DFT results

Within r2SCAN+rVV10//rev-vdW-DF2, dissociation of adsorbed BHOC(CH3)(CHC(CH3)(O)) into acac* and BH* on Mo(111) (acac: acetylacetonate) (remark: not checked against measurements) is found to have a surface reaction energy ΔE, each adsorbate in its own cell of -0.28 eV.

Within r2SCAN+rVV10, a freestanding HfO2 membrane with (111) faces and 3 cation layers, derived from the cubic Fm-3m polymorph (bare slab, symmetry preserved) (remark: not checked against measurements; keeps its phase only while its symmetry is held; the k-mesh can miss a band edge) is found to have an ionisation potential averaged over the two faces of 7.23 eV, an EA (average of both surfaces) of 2.53 eV and a calculated Eg (counting any surface states) of 4.70 eV.

Within r2SCAN+rVV10, an F atom (in F5Mo; bonded to Mo, and to Ti of the surface; one of 2 alike) of reacted MoF6 (split into F5Mo (on O and Ti) and F (on Ti)) on pristine (101) facet of anatase TiO2 (coverage 0.86 × 10¹⁴ cm⁻²) (remark: other products may be lower) is found to have a bond distance R(F–Mo) of 1.98 Å, an adsorbate–surface F–Ti bond length of 2.14 Å and a height above the topmost non-hydrogen atom of the adsorbate-free surface of 1.2 Å.

Within harmonic transition-state theory on RPBE//rev-vdW-DF2, the splitting of surface-bound Si3H8 into surface-bound SiH3SiH2SiH2 and one hydrogen adatom on the molybdenum/silicon-terminated (110) face of tetragonal MoSi2 (remark: a bond is so stretched that an adsorbate may be little more than its pieces; it probably has a faster way to split) is found to have a log10 of the reverse rate constant in s⁻¹ at 300 °C, per site at unit coverages of 4.2.

Within optB88-vdW//rev-vdW-DF2, SiFN(CH3)2 adsorbate on Ni-terminated δ-Ni2Si(100) (lattice axes b < a < c) (remark: the same calculation in rev-vdW-DF2 missed its lab check) is found to have an E_f vs. CH4(g), NH3(g), SiH4(g), HF(g) and H2(g) of -1.48 eV.

Within HSE06-D3(BJ)//r2SCAN+rVV10, tricarbonyl(trimethylenemethane)ruthenium adsorbed on hydroxylated monoclinic ZrO2(-111) with 4.5 bridging OH nm⁻² (1.33 nm² supercell) (remark: not checked against measurements) is found to have an adsorption energy of the intact molecule, negative when bound of -0.89 eV.

Within r2SCAN meta-GGA, a Zn atom (bonded to 5 O; 3.09 Å from the defect) at interstitial H (charge -1; as a hydroxyl; nearest metals Zn at 2.7 Å, In at 2.8 Å, Ga at 2.8 Å, In at 3.0 Å and Zn at 3.1 Å) in InGaZnO4 (amorphous, low density, 5.24 g/cm³) (remark: not checked against measurements; a learned potential made the glass; metals trap two of the electrons, and in HSE06 such forms are almost never as stable as charge +1; includes a lasting rearrangement of the glass; without the cell's charged background, about 0.2 eV higher per unit of positive charge; with the core hole its sign may differ) is found to have an initial-state ΔBE(Zn 1s) vs. the Zn mean in the defect-free film of 0.01 eV and a defect-induced initial-state shift in the Zn 1s binding energy of the same atom of -0.04 eV.

the gas-phase reaction AlEt2Cl → AlEtCl + Et was studied in PBE0-D3(BJ), where its Al-L bond length in the reactant (L = leaving ligand, bound through C) equals 1.952 Å, its summed Wiberg-Mayer bond order to the departing ligand equals 0.82, its relaxed force constant of the breaking bond equals 226 N/m, its Q_Bader(L), L = leaving ligand, reactant geometry equals -0.73 e and its bond snapping energy (electronic, unrelaxed fragments) equals 355 kJ/mol.

Within DLPNO-CCSD(T)/CBS//B3LYP-D4 plus ωB97M-V/SMD solvation, the reaction of Si(OH)3(NHCH3) with HF in water to give CH3(NH2) and SiF(OH)3 (un-ionized molecules at 1 M in pure water, without explicit solvation) (remark: checked against only a few measurements; the continuum hydrates HF too weakly) is found to have a Gibbs free energy change for the reaction at 25 °C of -86.3 kJ/mol.

Interstitial Zn in zinc-blende AlAs (space group F-43m) was studied in DD-RSH-CAM (remark: a further charge may be stable; a lower state may be missing; this method missed its lab check), where its highest stable charge state equals 2 e and its lower end of the stable charge-state range equals 0.00 e.

Within r2SCAN+rVV10, the band of the Hf-O stretch of OH bonded to Hf (mixed with the motion of the slab's own bonds; the highest in wavenumber of 3 such; one mode per cell) at the reacting site before the step Hf-O-H* + HfCl4 → Hf-O-HfCl3* + HCl (earlier: HfCl4 binds at O-H and loses Cl as HCl, then H2O replaces the grafted group's Cl with OH, releasing HCl (three times)) on α-cristobalite SiO2(101) with 4.9 single silanols per nm² (1.6 nm² cell) is found to have an average bond length for the stretching mode of 1.916 Å and a bond-parallel Cartesian force constant k∥ between the two bonded atoms of 25.2 eV/Å².

Within RPBE, diffusion of W-site Mg via W vacancies in body-centered cubic W (path: the lowest for long-range travel) (remark: the same calculation in PBEsol missed its lab check) is found to have a lowest principal component of the activation elastic dipole tensor, transition state minus the orientation average of the ground state (positive if the crystal expands) of -3.6 eV, an intermediate principal component of the activation elastic dipole, saddle point minus orientation-averaged ground state (positive if it expands the crystal) of 2.6 eV and a largest principal value of the saddle-point elastic dipole tensor relative to the orientationally averaged ground-state dipole tensor (positive for lattice expansion) of 5.6 eV.

Within PBE0-D3(BJ)//ωB97X-D3(BJ), the gas-phase dissociation Hhfac → CF3C(OH)CHCO + CF3 (parent molecule: hexafluoroacetylacetone (enol)) (remark: not checked against measurements) is found to have a bond strength (BDE, 0 K) of 3.62 eV.

Within RPBE//rev-vdW-DF2, Hf(NH)I3* → Hf(HI)NI2* on Hf/N-terminated HfN(100) (remark: the program warned about an electronic state; the top lies below the separated reactants or products) is found to have an energy barrier for the surface reaction from the adsorbed initial state of 2.90 eV.

coherently strained Ir on Cu(111) was studied in r2SCAN+rVV10 (remark: this method missed its lab check on wetting; a stack has a lower form in a 2×2 cell), where its per-atom energy of added monolayer 2 with the unstrained bulk metal as zero equals 0.75 eV and its per-atom energy of added monolayer 3 with the unstrained bulk metal as zero equals 0.49 eV.

Within RPBE, Si• with Ge, O and Si back bonds near the interface of HfO2/SiO2 on Si0.5Ge0.5(001) coherently strained to Si (0.7 Å into the Si0.5Ge0.5 from interface 1, the upper (001) face of Si0.5Ge0.5 against SiO2, total charge 0, reaction: Si• + H2O → Si-OH + H) (remark: one path at one site in one model; the released atom ends up bonded, not free; not checked against measurements) is found to have an activation energy of the forward reaction of 1.77 eV.

Al on the Cu site (AlCu) in cuprite Cu2O was studied in r2SCAN with HSE06 band edges (remark: a further charge may be stable), where its highest stable charge state equals 2 e and its lower end of the stable charge-state range equals 0.00 e.

the formation of the loosely bound complex NI⁻ and a free O atom by DEA to NOI in the gas phase was studied in ωB97M-V//ωB97X-D3(BJ) (remark: not checked against measurements), where its Eth (thermochemical, 0 K) equals 3.94 eV.

Within harmonic transition-state theory on RPBE//rev-vdW-DF2, the reaction ZrBr4* → ZrBr3* + Br* on Si-terminated ZrSi2(021) (axes c < a < b) is found to have a log10 kf(200 °C) in s⁻¹ of 10.7, a log10 kf(300 °C) in s⁻¹ of 11.0, a log10 kf(400 °C) in s⁻¹ of 11.2, a log10 of the reverse rate constant in s⁻¹ at 300 °C, per site at unit coverages of 4.4 and a log10 of the probability of reaction per surface impingement from the gas at 300 °C of -6.8.

Within transition-state theory on r2SCAN+rVV10, the reaction SiHCl(g) + H* → SiH2Cl* (insertion in a surface bond) at a surface Si atom on Si(001) surface with a 2×1 surface unit cell and H termination (2.36 nm² surface cell) (remark: not checked against measurements) is found to have a log10 of the rate coefficient in s⁻¹ for crossing the barrier out of the adsorbed state at 400 °C of 11.8, a log10 of the rate coefficient in s⁻¹ for crossing the barrier out of the adsorbed state at 600 °C of 12.0, a log10 of the rate coefficient in s⁻¹ for crossing the barrier out of the adsorbed state at 800 °C of 12.2 and a log10 of the rate coefficient in s⁻¹ for crossing the barrier out of the adsorbed state at 1000 °C of 12.3.

Sc,Ta-codoped polar orthorhombic HfO2 (Pca2₁) with 3.12% Sc and 3.12% Ta on the cation sites (cell relaxed to zero stress, single Hf30ScTaO64 SQS, all units switched together through Pbcm, oxygen penetrating the cation planes) was studied in HSE06 on r2SCAN+rVV10 geometries (remark: not checked against measurements), where its ferroelectric switching energy barrier equals 197.9 meV per formula unit.

Within rev-vdW-DF2, the TS geometry for migration of atomic chlorine into the RuAl(100) surface terminated by Al (1.4 Cl/nm², most stable surface site ↔ most stable subsurface site within the top 2.15 Å) (remark: the saddle leads to a state with a displaced host atom) is found to have a vertical offset of Cl above the highest atoms of the clean substrate of -0.65 Å, a nearest-neighbor Cl–Ru distance of 2.29 Å, a nearest-neighbor Cl–Al distance of 2.61 Å and a Bader net atomic charge Q(Cl) of -0.71 e.

Within r2SCAN+rVV10, (cyclopentadienyl)tris(dimethylamido)hafnium adsorbed on a full inhibitor layer of ethanethiol (bound by EtSH → C2H5S* + ½ H2; 6.1 per nm²) on bare (111) face of copper (1.48 nm² supercell) is found to have an interatomic distance of the closest molecule–inhibitor hydrogen–hydrogen pair of 2.39 Å, a height of the precursor's Hf relative to the undisturbed layer's topmost non-H atom of 4.4 Å and a Bader net charge of the adsorbate of 0.01 e.

Within ωB97M-V without VV10//ωB97X-D3(BJ), gaseous Zr(MeCp)2Me (name: methylbis(methylcyclopentadienyl)zirconium) is found to have a permanent dipole moment of 1.26 D.